First-principles data

According to r²SCAN+SOC, a (001) slab of ZrPtGa2 intermetallic (Pnma) (t_film = 19.7 Å) has an electron work function of 4.04 eV. According to LDA, the Sc2SbBi(010) surface (Pbcm) (t_film = 7.2 Å) has an electron work function of 4.93 eV. According to HSE06, Cl_{Zr}⁰ in a sheet of zirconium monochloride (simulation box of 36 atoms) (remark: doubtful) has an electron work function of 4.50 eV. According to GGA-PBEsol, Vac_{Se}⁰ (next to 2 Ti and 1 V) in a sheet of TiV2Se6 (titanium vanadium selenide) (simulation box of 27 atoms) (remark: doubtful) has an electron work function of 5.03 eV. According to HISS, the (100) surface of TlSe-type InGaSe2 (I4/mcm) (8.1 Å film) has an electron work function of 5.29 eV. According to HISS, a (001) slab of Ag4Cu3 intermetallic (C2/m) (t_film = 22.6 Å) has an electron work function of 4.12 eV. According to MGGAC, a (110) slab of Sc3Si (scandium silicide) (Pnma) (t_film = 8.2 Å) has an electron work function of 3.27 eV. According to GGA-PBEsol, As substituting for Te (site 3 of 3) in a sheet of ScSb5Se6Te3 (1 in 9) (remark: doubtful) has an electron work function of 4.91 eV. According to r²SCAN, the (010) surface of Ba2CoN2 (C2/m) (11.2 Å film) has an electron work function of 2.52 eV. At the GGA-PBEsol level, a thin film exposing the (110) face of MgYPdAu intermetallic (around 12 angstroms thick, outermost gold swapped out for copper) shows an electron work function of 3.35 eV. At the WC level, the (110) surface of BaCa2Mg (P4/mmm) (11.1 Å film) shows an electron work function of 2.61 eV. According to GGA-PBEsol, the (11-20) surface of Ti4AuC2As (P-6m2) (6.2 Å film) has an electron work function of 3.80 eV. According to r²SCAN, the Sc2SbSe(001) surface (Pnma) (t_film = 6.7 Å) has an electron work function of 2.14 eV. According to r²SCAN, the (001) surface of V3CrMn (Cmcm) (6.1 Å film) has an electron work function of 4.84 eV. According to GGA-PBEsol, a (110) slab of Ba3O2 (barium oxide) (I41md) (t_film = 5.5 Å) has an electron work function of 2.35 eV. According to r²SCAN, the ordered Hf0.5Zr0.25Ti0.25N(11-20) surface (P3m1) (t_film = 4.6 Å) has an electron work function of 3.78 eV. According to GGA-PBEsol, the cerium disilicide(110) surface (I41/amd) (t_film = 10.0 Å) has an electron work function of 3.68 eV. At the r²SCAN level, a (001) slab of NbMoSi (niobium molybdenum silicide) (Pnma) (t_film = 4.0 Å) shows an electron work function of 4.36 eV. According to LDA, the (11-20) surface of InSn (P-6m2) (14.6 Å film) (remark: doubtful: the cells may differ in a second way, such as a distortion that only some of them made, so their differences needn't come from the stated change) has an electron work function of 4.12 eV. At the GGA-PBEsol level, the (11-20) surface of Mo3Ru5 (P-6m2) (6.8 Å film) shows an electron work function of 4.32 eV. At the HSE06 level, a sheet of Sn2Te2Se (R-3m) (2 layers) shows an electron work function of 4.86 eV. At the HSE12s level, a (010) slab of Ta3V2Mo3 intermetallic (Immm) (t_film = 11.2 Å) shows an electron work function of 4.85 eV. According to r²SCAN+SOC, the LaYBC2(100) surface (I4mm) (t_film = 9.4 Å) (remark: doubtful: the cell's symmetry or starting geometry may have kept it from a lower structure) has an electron work function of 3.67 eV. According to GGA-PBEsol, the Ti3Ir2NiIn2Al(010) surface (Amm2) (t_film = 6.3 Å) has an electron work function of 4.51 eV.